compound  space group  system  functional  remark  result
Ge3C  R-3m  -  MACE-MPA-0 (machine-learned potential)  -  average volume per atom 17 Å^3/atom
cubic NbC  -  +1.8% shear strain between [110] and [001]  rSCAN  -  mean density of states in a window of roughly ±0.2 eV centred on EF 0.351 states/eV per atom; average band velocity magnitude at EF 8.389 10⁵ m/s; elastic strain energy 2.020 meV/atom; τ 3.245 GPa
YCuSnSe3  Ama2  -  DFT-r2SCAN  doubtful  conduction-band effective mass 0.54 m_e
MgZrIrCo  F-43m  -  WC  without LO-TO splitting  highest phonon wavenumber at q = 0 (without LO–TO splitting) 313 cm⁻¹